Calculated properties

According to ωB97M-V//ωB97X-D3(BJ), the gas-phase dissociation SiCpH2 → SiCpH + H (remark: not checked against measurements) has a D_0 of 2.04 eV.
At the r2SCAN level, Cr substituting for Rh at an intrinsic stacking fault (ISF) on (111) in Rh in Fm-3m, #225 shows a chromium Bader net charge at the nearest site to the fault plane of 1.01 e, a nearest-neighbour distance of Cr at the site closest to the fault plane of 2.666 Å, a Bader charge of Cr far from the fault of 1.02 e, a Cr nearest-neighbour distance far from the fault plane of 2.667 Å and a defect relaxation volume away from the fault, in the bulk-like region of -0.8 Å3.
At the PBE0-D3(BJ)//ωB97X-D3(BJ) level, gas-phase SiH3⁺ formation via e⁻ + Hf(SiH3)4 → Hf(SiH3)3 + SiH3⁺ + 2e⁻ (remark: not checked against measurements) shows a minimum energy thermochemically required for the reaction at 0 K of 10.77 eV.
According to LAK on r²SCAN geometries, a Ga atom (bonded to 4 O; 3.92 Å from the defect) at an O vacancy (charge 0; the missing O was bonded to 1 Ga and 2 Zn; nearest metals Ga at 1.5 Å, Zn at 1.7 Å, Zn at 2.8 Å, In at 3.1 Å and Ga at 3.6 Å) in reduced-density amorphous InGaZnO4 (ρ = 4.75 g cm⁻³) (remark: such values missed their lab check; a learned potential made the glass) has a ⁷¹Ga NMR quadrupolar coupling parameter C_Q of 32.4 MHz.
According to PBEsol, NiP3 in Im-3, #204 (r2SCAN-optimized geometry) has a specific Sharvin conductance, (001) plane of 0.351 ×10¹⁵ S/m², a specific Sharvin conductance, (110) plane of 0.371 ×10¹⁵ S/m² and a specific Sharvin conductance, (111) plane of 0.375 ×10¹⁵ S/m².
At the r²SCAN+rVV10 on r²SCAN geometries level, cleavage through a sheet of Si on Pt sites in the (111) plane of Pt in Fm-3m (3.72 Si per nm² or 1 per 4 primitive cells of the plane, neutral cell, cut between atomic planes 2.27 Å apart) (remark: not checked against measurements) shows a relaxed W_sep (total for the two surfaces) of 3.75 J m⁻².
At the r²SCAN with HSE06 band edges level, an As interstitial defect (As_i) in C-type Sc2O3 (remark: a lower state may be missing; the guest may have taken a host atom's site; a further charge may be stable) shows a lowest stable charge state of -3 e.
According to r²SCAN+rVV10, RuO4 adsorbed on bare cubic TaN(100), distorted (coverage 0.65 per nm², intact) (remark: partly dissociated, with a bond stretched by over 18%; the thin slab distorts; the surface is metastable, as it has a lower form; a bond of the surface opens) has a deformation energy of the surface of 5.37 eV, an adsorbate strain energy (distortion/interaction analysis) of 11.07 eV, an interaction energy of the deformed adsorbate and surface of -28.57 eV, a nonlocal dispersion contribution to the adsorption energy of -0.34 eV, a ΔZPE_ads of 0.03 eV and a highest harmonic wavenumber of the adsorbate of 764 cm^-1.